Simulation summary

Within DFT-r2SCAN, GaAu2Ca in Pnma, no. 62 is found to have a density of 10.29 g/cm³, a formation energy with respect to competing phases of -9 meV atom⁻¹, a cohesive energy of 3.61 eV per atom and a total DOS at the Fermi energy of 0.26 per eV per atom.
Within r²SCAN+rVV10, antiperovskite InLa3N is found to have a bulk modulus B of 71 GPa.
Ga3Fe5Ge2 in P21, no. 4 was studied in DFT-r2SCAN, where its density equals 8.10 g/cm³, its formation energy with respect to competing phases equals 121 meV atom⁻¹, its cohesive energy equals 3.94 eV per atom and its total DOS at the Fermi energy equals 0.54 per eV per atom.
bct Sn in I4/mmm, no. 139 was studied in DFT-r2SCAN, where its ΔEf equals 0.23 eV per atom. In the lab, it shows a formation enthalpy of -0.5 kcal/mol (II).
InBiTe2 in R-3m, no. 166 was studied in r²SCAN with spin-orbit coupling, where its electronic band gap (r2SCAN meta-GGA, SOC included) equals 0.13 eV.
Within DFT-r2SCAN, Cd2AuK in Cmcm, no. 63 is found to have a ΔEf of -0.25 eV per atom.
Within r²SCAN+rVV10, Zr2Sb in I4/mmm, no. 139 is found to have a bulk modulus B of 116 GPa.
Within r²SCAN+rVV10, a neutral Zr monovacancy in ZrSbSe in Immm, no. 71 is found to have a vacancy-induced change in total magnetic moment of 0.00 μ_B.
CrVO4-type InPO4 in Cmcm, no. 63 was studied in the study of doping limits (r²SCAN+rVV10, against HSE06's band edges), where its n-type dopability limit below the conduction-band minimum (CBM) equals -0.56 eV and its EF − EV at the p-type doping limit equals 0.66 eV.
TaSn8Hf7F48 in I4/mmm, no. 139 was studied in r²SCAN0, where its calculated energy band gap equals 3.57 eV.
ZnCdSi2Sb4 in I-4, no. 82 was studied in DFT-r2SCAN, where its cell volume per atom equals 28.9 Å³/atom.
Al4Co2Fe in I4/mmm, no. 139 was studied in DFT-r2SCAN, where its cell volume per atom equals 13.0 Å³/atom.